| formula | symmetry | functional | remark | electron effective mass [m0] |
|---|---|---|---|---|
| tetragonal Sr₄PBiO | #107 | hybrid DFT (HSE06) | - | 0.26 |
| trigonal SrCu₂Se₂ | #164 | DFT (r2SCAN) | - | 0.13 |
| tetragonal Cs₄Na₃LiSe₄ | #121 | DFT-LDA | - | 0.23 |
| B5Bi2As2Sb | R3m | DFT (r2SCAN) | doubtful | 0.30 |
| cubic Ba₄PoTe₃ | #221 | optPBE-vdW | - | 0.39 |
| Ga3Al2P3Sb2 | Imm2 | r2SCAN+D3(BJ) | - | 0.40 |
| Al3B2As5 | Imm2 | DFT (r2SCAN) | - | 0.31 |
| hexagonal CsZnAs | #187 | DFT (r2SCAN) | - | 0.09 |
| monoclinic MgZnSeTe | #9 | DFT (PBEsol) | - | 0.13 |
| Cd3HgSSe3 | Amm2 | DFT (r2SCAN) | - | 0.06 |
| trigonal BaSr₂Mg₆N₆ | #162 | DFT (PBEsol) | - | 0.50 |
| RbK2NaCl4 | P2/m | DFT (PBEsol) | - | 0.43 |
| rhombohedral Ag₃AuS₂ | #155 | HLE16 | - | 0.51 |
| monoclinic CsRb₃AuICl₂ | #6 | hybrid DFT (HSE06) | doubtful | 0.71 |
| cubic barium aluminum tantalate | #225 | DFT (r2SCAN) | - | 0.92 |
| rhombohedral YCa₂SbO₆ | #146 | DFT (PBEsol) | - | 0.48 |